Calculated properties

compound  case  method  remark  result
CHC(O)CC(CH)O* → CHC(O)CCO* + CH* on Ir(100)  -  harmonic transition-state theory on rev-vdW-DF2  this method missed its lab check on barriers  base-10 logarithm of the forward reaction rate constant in s⁻¹ at 200 °C 5.0; base-10 logarithm of the forward reaction rate constant in s⁻¹ at 300 °C 6.5; base-10 logarithm of the forward reaction rate constant in s⁻¹ at 400 °C 7.6; base-10 logarithm of the per-site reverse rate constant in s⁻¹ at 300 °C and unit coverages 3.9
reaction Ru(C6H6)(chd)* → Ru(C6H6)* + chd* on Ru(10-15) precovered with 1.2 chd per nm²  1.69 nm² cell, chd: 1,3-cyclohexadiene  harmonic transition-state theory on r2SCAN+rVV10//rev-vdW-DF2  the same calculation in rev-vdW-DF2 missed its lab check on clean surfaces' barriers; an adsorbate's ring lies on the surface, and has nearly left its metal; DFT didn't follow the whole path; may be too fast, as any rise to the separated fragments isn't counted  base-10 logarithm of the forward reaction rate constant in s⁻¹ at 200 °C 11.0; base-10 logarithm of the forward reaction rate constant in s⁻¹ at 300 °C 11.2; base-10 logarithm of the forward reaction rate constant in s⁻¹ at 400 °C 11.4
reaction Rh(cyclo[CCH2CH2CHCHCH2CH2CH])(acac)* → Rh(acac)* + cyclo[CCH2CH2CHCHCH2CH2CH]* on Rh(100)  acac: acetylacetonate  harmonic transition-state theory on r2SCAN+rVV10//rev-vdW-DF2  the same calculation in rev-vdW-DF2 missed its lab check on barriers; a much lower path may exist; DFT didn't follow the whole path  base-10 logarithm of the forward reaction rate constant in s⁻¹ at 200 °C -0.7; base-10 logarithm of the forward reaction rate constant in s⁻¹ at 300 °C 1.9; base-10 logarithm of the forward reaction rate constant in s⁻¹ at 400 °C 3.7; base-10 logarithm of the per-site reverse rate constant in s⁻¹ at 300 °C and unit coverages 2.6
MoO2Br2* dissociation to MoOBr2* + O* on B/Mo(321) with 16.2 B atoms/nm²  slab cell with a surface area of 1.11 nm²  harmonic transition-state theory on RPBE//rev-vdW-DF2  it may split as it lands; the barrier may be too high, as the path starts above the reactants' lowest state; the surface itself rearranges; the layer rearranges into a higher form than its reference, and a lower one may exist; the search may have missed a lower arrangement of the layer; a lower path, on which other bonds change too, may exist; may be too fast, as any rise to the separated fragments isn't counted; further bonds break past the saddle  base-10 logarithm of the forward reaction rate constant in s⁻¹ at 200 °C -1.5; base-10 logarithm of the forward reaction rate constant in s⁻¹ at 300 °C 1.1; base-10 logarithm of the forward reaction rate constant in s⁻¹ at 400 °C 3.0